Computed values

rev-vdW-DF2//r2SCAN+rVV10 predicts that the etch step (*NH)(*O)2SiF + HF(g) + NH3(g) → (*NH)(*O)SiF2 + *OH + NH3(g) (HF breaking the Si-O back bond, with NH3 as the proton's relay; NH in place of one of the site's O neighbours) on SiO2(101) surface in the α-cristobalite phase with a silanol number of 4.9 OH/nm² (single silanols) (lateral cell size: 1.63 nm²) (remark: not checked against measurements) has a ΔE (separated reactants → separated products) of 0.27 eV, a ΔE_rxn (separated reactants → separated products, best site found) of -0.33 eV and an adsorbed product complex energy with respect to the isolated reactants of -0.30 eV.
optB88-vdW//rev-vdW-DF2 gives the splitting of surface-bound SiHCl3 into adsorbed SiCl3 and one hydrogen adatom on the silicon-terminated (112) face of tetragonal MoSi2 precovered with 16.9 fluorine atoms per square nanometer (periodic surface cell of 1.24 square nanometres) (remark: not checked against measurements; the surface itself rearranges; the layer rearranges into a higher form than its reference, and a lower one may exist; may include a further rebuilding of the surface) a reaction energy at infinite separation of the adsorbed species of 1.17 eV.
optB88-vdW//rev-vdW-DF2 predicts that the elementary step SiHOC(CH3)(CHC(CH3)(O))* → SiOC(CH3)(CHC(CH3)(O))* + H* over the Mo(111) slab (remark: not checked against measurements) has a reaction energy at infinite separation of the adsorbed species of -0.24 eV.
optB88-vdW//rev-vdW-DF2 predicts that the reaction WBr5* + AlH3* → AlH3Br* + WBr4* on W(110) (remark: this method puts whole depositions too far uphill) has a reaction energy at infinite separation of the adsorbed species of -0.91 eV.
RPBE//rev-vdW-DF2 gives the dissociation of adsorbed CH3NCH to adsorbed CH3NC and H on Sc/Si-terminated ScSi(010) (unit cell with c < a < b) (remark: not checked against measurements) a reaction energy at infinite separation of the adsorbed species of -0.05 eV.
rev-vdW-DF2//r2SCAN+rVV10 predicts that the etch step (*Si)2SiCl2 + Cl(g) → (*Si)SiCl3 + *Si• (Cl• breaking the Si-Si back bond; once the site has reacted with 1 HCl) on Si(111) capped by a monolayer of H, one on each topmost Si (in-plane supercell area: 1.15 nm2) (remark: not checked against measurements; the path was followed in a higher electronic state; without the halogen atom's spin-orbit coupling) has an energy change from the separated reactants to the product of -1.76 eV.
r2SCAN+rVV10 predicts that the reaction H* + H* → H2(g) (recombinative desorption) at two neighbouring top atoms (C-H and C-H) on H-covered diamond(111) (computational cell spanning 0.88 nm^2) (remark: not checked against measurements) has a reaction energy to the separated products of 4.12 eV.
rev-vdW-DF2 predicts that the surface reaction CO2_ads → CO_ads + O_ads on single-crystal Ni(111) (remark: not checked against measurements) has a reaction energy at infinite separation of the adsorbed species of -1.13 eV.
RPBE//rev-vdW-DF2 predicts that the reaction N(CH3)2* → CH3NCH2* + H* on Rh(111) (remark: not checked against measurements) has a reaction energy at infinite separation of the adsorbed species of -0.22 eV.
rev-vdW-DF2 predicts that the reaction Al(CH3CH(CH3)O)(N(CH3)2)* → Al(N(CH3)2)* + CH3CH(CH3)O* on Al-terminated γ-TiAl(110) (remark: this method puts whole depositions too far uphill) has a reaction energy at infinite separation of the adsorbed species of 0.53 eV.
optB88-vdW//rev-vdW-DF2 gives the reaction Al(CH3CH(CH2)CH3)(Cp)* → Al(CH3CH(CH2)CH3)* + (Cp)* on Al-terminated θ-CuAl2(001) (remark: this method puts whole depositions too far uphill; a bond is so stretched that an adsorbate may be little more than its pieces) a reaction energy at infinite separation of the adsorbed species of -0.09 eV.
r2SCAN+rVV10 predicts that the reaction [C2H3O2]* + AlMe3 → Me* + [C2H3O2]AlMe2* (AlMe3 = trimethylaluminium) at a full inhibitor layer of acetic acid (bound by AcOH → C2H3O2* + ½ H2; 7.6 per nm²) on clean ruthenium (0001) surface (1.57 nm² periodic slab model) (remark: not checked against measurements; a chelated product may be lower) has a ΔE, separated reactants → adsorbed products of -0.75 eV.
HSE06-D3(BJ)//r2SCAN+rVV10 predicts that the reaction N-H* + N-AlMe2* → (N)2AlMe* + CH4 (later ligand exchange; following N-H* + AlMe3 → N-AlMe2* + CH4; the grafted Al is bonded to one N and one NH2 of the surface) on AlN(10-10), with one NH2 on each top Al and one H on each top N (0.93 nm² cell) (remark: not checked against measurements) has a reaction energy to the separated products of 0.76 eV, a reaction energy to the separated products at the best site found of 0.36 eV, a reaction energy to the adsorbed products, before desorption of 0.61 eV and an energy required to desorb the gaseous product of 0.15 eV.
RPBE//rev-vdW-DF2 gives the reaction Me-amd* + CH3CH2OH* → HMe-amd* + CH3CH2O* on Ir(111) (HMe-amd: N,N'-dimethylacetamidine, Me-amd: N,N'-dimethylacetamidinate) (remark: not checked against measurements) a reaction energy at infinite separation of the adsorbed species of 0.74 eV.
rev-vdW-DF2//r2SCAN+rVV10 predicts that the reaction O-H* + Ru(cymene)(chd) → O-Ru(chd)(cymene·H)* (Ru(cymene)(chd) = (1,3-cyclohexadiene)(p-cymene)ruthenium) on amorphous HfO2 with 6.7 OH per nm² (1.19 nm² cell) (remark: not checked against measurements; one patch of a glass that a learned potential made) has a ΔE, separated reactants → adsorbed products of -0.08 eV.
rev-vdW-DF2 gives Co(CH2CHCH2)(CO)2* dissociation into Co(CO)2* and CH2CHCH2* on Co(0001) (remark: this method puts whole depositions too far uphill) a reaction energy at infinite separation of the adsorbed species of -0.18 eV.
r2SCAN+rVV10//rev-vdW-DF2 predicts that cleavage of CH2CO* into CH2* and CO* on δ-Ni2Si(100) terminated by Ni (axis convention b < a < c) (remark: not checked against measurements) has a reaction energy at infinite separation of the adsorbed species of -0.57 eV.
rev-vdW-DF2 predicts that the reaction Ta(NH)Br3* + H* → Ta(NH)Br2* + HBr* on N-terminated ε-TaN(10-11) (remark: this method puts whole depositions too far uphill) has a reaction energy at infinite separation of the adsorbed species of 1.67 eV.
r2SCAN+rVV10 gives the etch step (*Ge)2(*GeCl)SiCl → the surface without it + SiCl2(g) (SiCl2 leaving, with its neighbour's Cl) on Si0.5Ge0.5(100)-(2×1), with one Cl on each dimer atom (at the Si that starts bonded to Cl at 2.04, Ge at 2.38, Ge at 2.39 and Ge at 2.46 Å, whose 2.39 Å bond breaks, whose 2.38 Å bond breaks, whose 2.46 Å bond breaks, 1.22 nm² cell) (remark: this method missed its lab check on desorption; for the first to leave a perfect terrace; one random arrangement of the alloy) a reaction energy to separated products of 4.22 eV and an E_des of the gaseous product of 0.76 eV.
rev-vdW-DF2//r2SCAN+rVV10 predicts that the reaction O-H* + WCl5 → O-WCl4* + HCl at a full inhibitor layer of acetylacetone (enol) (bound by Hacac + OH* → C5H7O2* + H2O; 3.6 per nm²) on amorphous Al2O3 with 7.2 OH/nm² (1.11 nm² periodic slab model) (remark: not checked against measurements; a surface atom is drawn up, over an unknown barrier; one patch of a glass that a learned potential made; the slab has a lower form) has a ΔE, separated reactants → adsorbed products of -0.29 eV and a ΔE_rxn (separated reactants → separated products) of -0.13 eV.
ωB97M-V//r2SCAN+rVV10 gives the reaction O-H* + Ru(EtCp)2 → O-Ru(EtCp)* + EtCpH (Ru(EtCp)2 = bis(ethylcyclopentadienyl)ruthenium) at a full inhibitor layer of ethanol (bound by EtOH + OH* → C2H5O* + H2O; 4.7 per nm²), less one molecule per cell, on amorphous Ta2O5 with 4.7 OH/nm² (1.27 nm² periodic slab model) (remark: not checked against measurements; one patch of a glass that a learned potential made; the slab has a lower form) a ΔE, separated reactants → adsorbed products of 0.58 eV and a ΔE_rxn (separated reactants → separated products) of 1.23 eV.
optB88-vdW//r2SCAN+rVV10 gives the reaction [C2H3O2]* + Hf(OiPr)4 → OiPr* + [C2H3O2]Hf(OiPr)3 (Hf(OiPr)4 = tetraisopropoxohafnium) at a full inhibitor layer of acetic acid (bound by AcOH + NH2* → C2H3O2* + NH3; 4.3 per nm²), less one molecule per cell, on a-Si3N4 with an areal density of 4.3 per nm² for NH2 and 4.3 per nm² for NH (1.16 nm² periodic slab model) (remark: not checked against measurements; its edge-sharing tetrahedra may be unusually reactive; one patch of a glass that a learned potential made; the slab has a lower form) a ΔE, separated reactants → adsorbed products of -1.49 eV and a ΔE_rxn (separated reactants → separated products) of -0.43 eV.
r2SCAN on r2SCAN+rVV10 geometries gives the reaction Ti-O + H2 → Ti-H + H-O of one molecule with one Ti-O bond in a-TiO2 (one typical site: 2.22 Å bond, attacked Ti with 6 O neighbors, leaving O with 4 Ti neighbors, angles to the bond 101°, 109° and 141°) (remark: the same calculation in r2SCAN+rVV10 missed its lab check on reaction energies; a learned potential made the glass; other bonds change too; the search is unsure in glasses with a metal; reducing the cations instead may be far more favourable; includes a lasting rearrangement of the glass) a ΔE_rxn (vs. free molecule + empty glass, negative = favourable) of 1.88 eV.
r2SCAN on r2SCAN+rVV10 geometries gives the reaction Si-O + H2S → Si-SH + H-O of one molecule with one Si-O bond in organosilicate glass (SiCOH) with CH3/Si = 2/3 (Si27C18O45H54 model) (one typical bond, r = 1.62 Å, θ(Si–O–Si) = 150°, nearest neighbors of attacked Si: 3 O and 1 C, of leaving O: 2 Si) (remark: the same calculation in r2SCAN+rVV10 missed its lab check on reaction energies; the glass is a bond-switching model) a ΔE_rxn (vs. free molecule + empty glass, negative = favourable) of 1.21 eV.